Al4TiO8 in R-3m, (10-11) surface | DFT (r2SCAN) | surface formation energy 0.75 J m⁻²
(130)-oriented Fe4ScSi2 surface in Pnnm | DFT (r2SCAN) | surface formation energy 2.15 J m⁻²
(01-13)-oriented SnZnCdSb2Se surface in P3m1 | r2SCAN+rVV10 | surface formation energy 0.54 J m⁻²
(310)-oriented SnCs4Te4 surface in P-43m | r2SCAN+rVV10 | surface formation energy 0.14 J m⁻²
(010)-oriented AlGaZnAs2S surface in Imm2 | DFT (r2SCAN) | surface formation energy 0.59 J m⁻²
(102)-oriented AgMn3AsTe2 surface in P4/nmm | r2SCAN+rVV10 (remark: may be polar) | surface formation energy 0.74 J m⁻²
(100)-oriented CoCrErSi2 surface in P4/nmm | DFT (r2SCAN) | surface formation energy 1.82 J m⁻²
CsTiS2 in I-4m2, (114) surface | DFT (r2SCAN) | surface formation energy 0.17 J m⁻²
(112)-oriented ZnPd3Mn4 surface in Pmmm | DFT (r2SCAN) | surface formation energy 1.46 J m⁻²
LiLa3HfTiO9 in P1, (-113) surface | DFT (r2SCAN) | surface formation energy 1.23 J m⁻²
(010)-oriented WNbAlMgN4 surface in Pbcm | DFT (r2SCAN) | surface formation energy 2.64 J m⁻²
(110)-oriented Fe2Se3 surface in Pmmn | DFT (r2SCAN) | surface formation energy 0.38 J m⁻²
(20-1)-oriented Mn4Ge surface in C2/m | DFT (r2SCAN) | surface formation energy 1.13 J m⁻²
Fe9BeAl17 in I4mm, (001) surface | DFT (r2SCAN) | surface formation energy 1.54 J m⁻²
(112)-oriented Mn2CuNaSe3 surface in Cmcm | DFT (r2SCAN) | surface formation energy 0.41 J m⁻²
(011)-oriented K3AsS4 surface in Pnma | DFT (r2SCAN) | surface formation energy 0.24 J m⁻²